[Bi(NH3)4(H2O)4]3+ in water, dodecahedral, S = 0
functional: B3LYP-D4/C-PCM with 12 explicit outer waters
average Bi–N distance for coordinated ammonia: 2.451 Å
mean Bi–O(water) bond distance: 2.838 Å
number of H-bonds donated to outer-shell waters: 13
number of solute–outer water hydrogen bonds with the solute as acceptor: 3